DFT results

ordered YTe0.5S0.5 (space group P63/mmc, #194) was studied in PET-MAD-S 1.6 (machine-learned potential), where its elastic constant C44 equals 60.33 GPa, its Poisson's ratio (Hill average) equals 0.248, its longitudinal speed of sound in a polycrystal equals 4.774 km/s, its transverse speed of sound in a polycrystal equals 2.764 km/s and its elastic Debye temperature equals 312.5 K.
Within WC, HgZnSn2Sb4 (space group I-4) is found to have a bulk modulus of 47 GPa.
Within HSE06, Fe2Al (space group I4/mmm) (remark: doubtful: it includes the strain energy of another functional's geometry) is found to have a formation energy of -0.2 eV per atom.
Within r2SCAN, Ti2SiO6 (space group Cc) (remark: doubtful) is found to have a hole mass (harmonic mean over directions) of 2.597 m_e.
Within r2SCAN, Co substituting for Ge in alpha-PbO2-type GeO2 (space group Pbcn) (1 in 8) is found to have a lattice constant a of 4.322 Å, a lattice constant b of 5.354 Å, a lattice constant c of 4.783 Å, a mean distance from the doped site to its 6 nearest neighbours of 1.938 Å and a change in volume per atom of 1.066 %.
Within PBEsol, Mo12NiPtGa2 (space group Fm-3, #202) is found to have a volume of 15 Å³ per atom.
Within r2SCAN, FePSe (space group P21/c, #14) is found to have a calculated smallest direct gap of 0.668 eV.
Within HISS, CoCu2Al2 (space group I4mm) is found to have a density of states within about 0.2 eV of the Fermi level of 0.233 states/eV per atom, a spin polarisation near the Fermi level of -29.43 % and a largest spin moment on one atom of 1.766 μB.
Within GAM, Ca2Ni2Ga3(100) surface (space group C2/m, #12) (13.4-Å-thick slab) is found to have a density of states within about 0.2 eV of the Fermi level of 0.610 states/eV per atom.
An As substitutional on S (As_{S}) (site 4 of 4) in TaW3S8 (space group Imm2, #44) (1 out of 16) was studied in rMS-RPBEl, where its density of states within about 0.4 eV of the Fermi level equals 0.270 states/eV per atom.
A Hf substitutional on Ta (Hf_{Ta}) (6-fold site) in ZrTa2 (space group P63/mmc, #194) (1 out of 24) was studied in HSE06, where its substitution energy equals 0.7 eV.
Ti4NbGa3(100) surface (space group I4/mmm, #139) (6.5-Å-thick slab) was studied in HSE06, where its density of states within about 0.2 eV of the Fermi level equals 0.675 states/eV per atom.